Computed values

Formula & Case & Theory & Remark & Result \\
\hline
α-cristobalite SiO2(101) with 4.9 single silanols per nm² & band of the bend of OH bonded to Si (mixed with the Si-O stretch of OH bonded to Si; 2 modes per cell) at the reacting site after the step O-H* + Si(nPr)Cl3 → O-SiCl3* + C3H8, 1.6 nm² cell & PBEsol & such values missed their lab check in r2SCAN+rVV10; the product may have lower forms & harmonic wavenumber (intensity-weighted mean) 866 cm-1 \\
ferroelectric orthorhombic hafnium oxide & pair made of a hydrogen interstitial defect and a hydrogen interstitial defect (H$_\text{i}$–H$_\text{i}$), charge -2, C1 symmetry, local vibrational mode: the 6th highest of 6, shared by the defect's H and H & r2SCAN & - & harmonic wavenumber 908 cm-1 \\